LDA gives InN (F-43m) a bulk modulus of 147 GPa. In experiments on InN (wurtzite, P63mc), the bulk modulus is 140 GPa (X-ray).
GGA-PBE gives monoclinic TaWTiN3 (Cm) (+0.5% uniaxial strain along [010]) a longest distance from Ta to its first shell of neighbours of 2.219 Å and a mean transverse strain of -0.107 %.
PBE0@PBE predicts that SnWO5 (Pmn21) has a computed band gap of 3.29 eV.
GGA-PBE gives orthorhombic Ga3AsSb2 (Imm2) (-2.4% uniaxial strain along [100]) a lattice constant a of 4.189 Å, a lattice constant b of 12.86 Å, a lattice constant c of 6.107 Å, a density of 5.325 g/cm³, a mean distance to the nearest neighbour of 2.550 Å and a shortest distance from Ga to its first shell of neighbours of 2.494 Å.
PBE+U predicts that rhombohedral Bi4Mn3FeO12 (R3) has a largest spin moment on one atom of 4.230 μB.
GGA-PBEsol gives monoclinic CoMnV2O7 (C2) (-3% uniaxial strain along [010]) a magnetic moment of 0.68 μB per atom.
GGA-PBE predicts that monoclinic WN (C2/m) has a shortest distance from W to another atom of 2.072 Å.
PET-OMat-S (machine-learned potential) predicts that MnZnO3 (R32) (-3% biaxial strain in the (0001) plane) has a volume of 9.9 Å³ per atom.
revTPSS gives tetragonal PbSi4Ge5 (I-4m2) (+1% biaxial strain in the (001) plane) a density of states within about 0.2 eV of the Fermi level of 0.051 states/eV per atom.
GGA-PBEsol gives monoclinic LaYTaNbO8 (P2) (+1.5% biaxial strain in the (001) plane) a hole mass (harmonic mean over directions) of 1.808 m_e, an energy relative to the unstrained cell of 3.869 meV/atom and a mean in-plane stress, positive in tension of 3.414 GPa.
GGA-PBEsol predicts that rhombohedral Cs4InNbBr12 (R-3m) (+1.6% uniaxial strain along [11-20]) (remark: doubtful) has an electron effective mass of 2.59 electron masses.
GGA-PBEsol predicts that tetragonal Hf3SnO8 (P-4m2) (at 12 GPa) has an electron effective mass of 0.43 electron masses.